Computed values

crystal & space group & functional & result \\
\hline
In$_{4}$SbTe$_{3}$ & I4/mmm, No. 139 & r2SCAN+rVV10 & C$_{11}$ 98.6 GPa; C$_{12}$ 30.0 GPa; C$_{13}$ 30.5 GPa; C$_{33}$ 94.8 GPa; C$_{44}$ 17.9 GPa; C$_{66}$ 18.9 GPa \\
Sr2FeInO5 & Cmc21 & r2SCAN+U & C$_{44}$ 55.2 GPa; C$_{55}$ 52.4 GPa; C$_{66}$ 66.2 GPa \\
Pd7Ga3 & C2/m & r²SCAN & C$_{11}$ 241 GPa; C$_{12}$ 151 GPa; C$_{13}$ 120 GPa; C$_{22}$ 243 GPa; C$_{23}$ 132 GPa; C$_{33}$ 224 GPa \\
chromium diboride (CrB$_{2}$) & R$\bar{3}$m, No. 166 & r²SCAN & C$_{11}$ 607 GPa; C$_{12}$ 117 GPa; C$_{13}$ 95.0 GPa; C$_{33}$ 672 GPa; C$_{44}$ 243 GPa; C$_{14}$ 6.8 GPa \\
Cu2FeSiS4 & I-42m & r²SCAN & C$_{11}$ 116 GPa; C$_{12}$ 78.9 GPa; C$_{13}$ 69.6 GPa; C$_{33}$ 114 GPa; C$_{44}$ 47.2 GPa; C$_{66}$ 53.0 GPa \\
zinc succinate (ZnH$_{4}$C$_{4}$O$_{4}$) & C2/c, No. 15 & r²SCAN & C$_{46}$ 0.6 GPa \\
NiMoTi$_{2}$ & Fm$\bar{3}$m, No. 225 & r²SCAN & C$_{11}$ 316 GPa; C$_{12}$ 111 GPa; C$_{44}$ 72.6 GPa \\
MgS & R3m & r²SCAN & C$_{11}$ 92.0 GPa; C$_{12}$ 48.7 GPa; C$_{13}$ 40.4 GPa; C$_{33}$ 95.9 GPa; C$_{44}$ 19.0 GPa; C$_{14}$ -5.1 GPa \\